First-principles data

r2SCAN with HSE06's shift run on amorphous Ta73Mg27 oxide (remark: a learned potential made the glass) finished: calculated band gap energy by the Tauc method = 4.73 eV, n at 633 nm = 2.038
r2SCAN with HSE06's shift run on a-Ge0.44Sb0.2Se0.36 (remark: a learned potential made the glass; this method failed a lab check: Tauc gap, between like materials) finished: calculated band gap energy by the Tauc method = 0.633 eV